DFT results

Within r2SCAN-L, WZn (P21/m) is found to have an electronic density of states near the Fermi level (within about 0.2 eV) of 0.314 states/eV per atom.

Within r2SCAN+D3(BJ), AuS2Cl (C2221) is found to have an average volume per atom of 24.3 A^3/atom.

Within PBEsol, Zn2ZrO4 (Fd-3m) is found to have a theoretical E_g of 2.81 eV.

CaVB4 (P6/mmm) (on the lattice of CaNbB4) was studied in PBEsol, where its c-axis resistivity–mean free path product equals 19.45 10⁻¹⁶ Ω m².